{"formula": "ZnSe", "case": "Sb_Se", "xc": "HSE", "distance from the Sb atom to its nearest neighbour, Zn (charge +1) [Å]": 2.59, "displacement of the Sb atom from the lattice site (charge +1) [Å]": 0.06, "distance from the Sb atom to its nearest neighbour, Zn (charge 0) [Å]": 2.53, "displacement of the Sb atom from the lattice site (charge 0) [Å]": 0.04}